r²SCAN on r²SCAN+rVV10 geometries run on (101) surface of α-cristobalite SiO₂ with NH₂ at a coverage of 4.9 nm⁻², adsorbed product of the step N-H* + SiMe3(NMe2) → N-SiMe3* + HNMe2, coverage = 0.61/nm2 (remark: one of several forms of this termination; the surface is metastable, as it has a lower form; the product may have lower forms) finished: vacuum-level shift upon adsorption (vs. the adsorbate-free surface) = 0.17 eV